Calculated properties

[r2SCAN] HfTi2Sn (P4/mmm): electrons per atom (filled shells, Sn 5p) = 3.2, band centre from the Fermi level (filled shells, Sn 5p) = -3.13 eV
[r2SCAN] Au5Ba2Si2 (P4/mmm): energy of formation = -0.56 eV/atom